Simulation summary

Task: estimate the r²SCAN result for the (11-22) surface of ZrPtGa [P-62c].
Answer: DFT-r2SCAN adsorption energy of atomic fluorine -2.169 eV

Task: estimate the r²SCAN+rVV10 result for 1T-NiTe2 [P-3m1] (orbitals: Ni Te).
Answer: calculated band gap of the free-standing monolayer 0.00 eV

Q: What does r²SCAN give for the (010) facet of strontium indium ruthenium oxide Sr2InRuO6 [P21/c, #14]?
A: The surface energy per unit area is 1.35 J/m2.

Task: estimate the r²SCAN+rVV10 result for V_Ag (q = 0) in silver magnesium indium selenide AgMg2InSe4 [Cm, #8] (Ag-rich).
Answer: E_f 0.70 eV

Task: estimate the PBEsol result for antiperovskite Cr3GaN.
Answer: incompressibility 262 GPa

Q: What does r²SCAN+rVV10 give for the (100) facet of ordered BaHf0.125Ti0.875O3 [I4mm, #107] (remark: from the mean of two faces 3.5 eV apart; the crystal distorts in a learned potential)?
A: The electron affinity E_ea calculated with a semilocal XC functional is 2.67 eV and the semilocal IP is 4.94 eV.

Task: estimate the r²SCAN+rVV10 result for the (0001) facet of Y-Cu-Pb compound Y5CuPb3 [P63/mcm, #193].
Answer: electron work function 2.83 eV

Q: What does HSE06 with spin-orbit coupling where it matters, over all directions give for the actinium aluminum oxide AcAlO3 [Pm-3m, #221]?
A: The electron band mass is 0.43 m0.